DFT results

At the r²SCAN, an upper bound level, Th2MoO5 (I4/m) shows a stabilisation energy of the polar phase relative to the non-polar reference of 0.0 meV/atom and a polarization switching barrier of 0.0 meV/atom.
According to r²SCAN, an upper bound, Mg3MoO6 (R3) has a stabilisation energy of the polar phase relative to the non-polar reference of 46.9 meV/atom and a polarization switching barrier of 68.6 meV/atom.